At the mBJ level, O8Sb2ScY (I-4m2, tetragonal) (remark: doubtful) shows a directional harmonic mean hole mass ⟨1/m_h*⟩⁻¹ of 2.109 m_e.
According to vdW-DF3-opt1, Cs4CuKO2Se (P4/mmm, tetragonal) has an electron effective mass of 0.47 m_e.
According to PBE0-1/3, GaAl3Sb3As (Pmm2) (-0.75% biaxial strain in the (100) plane) has a calculated direct band gap of 2.389 eV, a strain energy of 1.301 meV per atom and a mean biaxial stress (tension positive) of -1.025 GPa.
According to PBE0+SOC, CaCs2F2H2 (I4/mmm, tetragonal) has an elastic modulus C33 of 30.33 GPa, an elastic modulus C44 of 8.54 GPa, a VRH Poisson's ratio of 0.251, an isotropic aggregate V_P of 3.401 km s⁻¹, a v_t (polycrystal) of 1.961 km s⁻¹ and a Debye temperature from elastic constants of 228.2 K.
According to GAM, O6Ru2Sr (P-31m, trigonal) (+1.6% biaxial strain in the (10-10) plane) has a strain energy of 2.247 meV per atom and a mean biaxial stress (tension positive) of 1.881 GPa.
At the PET-MAD-S 1.6 (machine-learned potential) level, α-Ti (P6_3/mmc, hexagonal) (+1.2% biaxial strain in the (10-10) plane) shows a strain energy of 2.642 meV per atom and a mean biaxial stress (tension positive) of 1.982 GPa.
According to LDA, NiPt2Zr (P4/mmm, tetragonal) has a cell volume per atom of 14.6 Å³ per atom.
At the r²SCAN+SOC level, Mg2Y6Ga3Si (I4mm) shows a formation energy of -0.47 eV atom⁻¹.